Computed values

Formula; Case; Method; Remark; Reduction of the lattice thermal conductivity at 300 K [%]; Added thermal resistivity at 300 K [m K/kW]
4H-CSi; substitutional Al on the C site (AlC), 4H polytype, hexagonal (h) C site, charge -1, no free-carrier scattering, 1e20 defects/cm³, averaged over directions; HSE06 (partly with r2SCAN force constants) + T-matrix and Boltzmann transport; "the same calculation in r2SCAN missed its lab check on dopants that give free carriers; the defect's scattering is probably a little low; from a small supercell, whose images affect the defect strongly"; 54; 2.5